First-principles data

* CaCuBi (P63/mmc), compare: mixture: RPBE against the same mixture relaxed again RPBE energy relative to the mixture of competing phases 31 meV/atom
* MoB2O6 (P1), compare: mixture: RPBE against the same mixture relaxed again RPBE energy relative to the mixture of competing phases 9 meV/atom